DFT results

Calculations on the V_{Ta}-Pt_{Ta} associate in WC-type tantalum(III) nitride (at the energy minimum of the migration path) with RPBE (remark: not checked against measurements) yield a minimum principal component of the elastic dipole tensor (positive = expansive) of -11.6 eV, a P2, elastic dipole tensor eigenvalue with P1 ≤ P2 ≤ P3 (positive for expansion) of 3.2 eV and a highest principal component of the elastic dipole tensor, P_max (positive for expansion of the host) of 3.2 eV.